Crystal, Space group, Method, Calculated largest gap near E_F [eV], Calculated E_LUMO − E_HOMO [eV]
monoclinic Sc2AlNbO7 (scandium aluminum niobium oxide), "Cm, monoclinic", GW (G0W0 from r2SCAN), 6.720, 6.720